Q: What does GGA-PBE give for tetragonal Li₂Be₂CTe in P4mm (at 20 GPa)?
A: The relative volume change is -19.88 %.

Q: What does GGA-PBE give for tetragonal VMoS₅ in I4mm (at 4 GPa)?
A: The relative volume change is -7.036 %.

Task: estimate the GGA-PBEsol result for tetragonal Pb₂TiSnO₆ in P4/mmm (at 5 GPa).
Answer: relative volume change -2.648 %

Q: What does GGA-PBE give for tetragonal Pb₂MnHgO₄ in P4/mmm (at 2.5 GPa)?
A: The relative volume change is -8.347 %.

Task: estimate the DFT-LDA result for tetragonal Ti₂Fe₄SnC in P4/mmm (at 10 GPa).
Answer: relative volume change -3.640 %

Q: What does GGA-PBEsol give for trigonal ZrNb₂N₃ in P3̄m1 (at 4 GPa)?
A: The relative volume change is -1.250 %.

Q: What does GGA-PBE give for hexagonal ordered Ni₂Ge₀.₅Si₀.₅ in P6̄m2 (at 12 GPa)?
A: The relative volume change is -5.447 %.

Q: What does GGA-PBE give for rhombohedral Sc₂InHf₂N₅ in R3̄m (at 6 GPa)?
A: The relative volume change is -3.848 %.

Q: What does GGA-PBE give for trigonal Cd₂HgS₂Se in P3m1 (at 1 GPa)?
A: The relative volume change is -1.928 %.

Q: What does DFT-LDA give for trigonal ordered Mg₀.₅Cd₀.₅S in P3m1 (at 4 GPa)?
A: The relative volume change is -5.384 %.

Task: estimate the GGA-PBEsol result for rhombohedral ordered In₀.₇₅Ga₀.₂₅AlO₃ in R3 (at 20 GPa).
Answer: relative volume change -8.517 %

Task: estimate the GGA-PBEsol result for rhombohedral Pb₃ZnS₄ in R3̄m (at 2 GPa).
Answer: relative volume change -2.806 %

Q: What does GGA-PBEsol give for Ruddlesden-Popper Sr₂TiO₄ in I4/mmm (at 10 GPa)?
A: The relative volume change is -6.051 %.

Task: estimate the GGA-PBEsol result for PbZrO2Se in P4/mmm (at 6 GPa).
Answer: relative volume change -5.029 %

Task: estimate the GGA-PBEsol result for tetragonal SrHfBi₂Sb₄ in P4/mmm (at 2 GPa).
Answer: relative volume change -3.009 %

Task: estimate the GGA-PBE result for hexagonal ordered NiAs₀.₅Sb₀.₅ in P6̄m2 (at 8 GPa).
Answer: relative volume change -5.609 %

Task: estimate the GGA-PBEsol result for tetragonal Pb₂BiVO₆ in P4/mmm (at 2 GPa) (remark: not the ground state).
Answer: relative volume change -1.563 %

Q: What does GGA-PBE give for tetragonal Ba₂TiRuO₆ in P4/mmm (at 6 GPa)?
A: The relative volume change is -3.348 %.

Q: What does r2SCAN+D3(BJ) give for BiGaSe2Te in P3m1 (at 1.5 GPa)?
A: The relative volume change is -3.843 %.

Task: estimate the GGA-PBEsol result for hexagonal ScNbAs₂ in P6̄m2 (at 7.5 GPa).
Answer: relative volume change -5.264 %

Q: What does GGA-PBE give for rhombohedral BaTiO₃ (at 6 GPa)?
A: The relative volume change is -5.185 %.

Q: What does GGA-PBEsol give for rhombohedral ordered InTe₀.₅S₀.₅ in R3̄m (at 4 GPa)?
A: The relative volume change is -5.904 %.

Task: estimate the GGA-PBEsol result for hcp Y in P63/mmc (at 6 GPa).
Answer: relative volume change -11.48 %

Task: estimate the PBE+D3(BJ) result for hexagonal WS₂ in P6₃/mmc (at 2 GPa).
Answer: relative volume change -3.205 %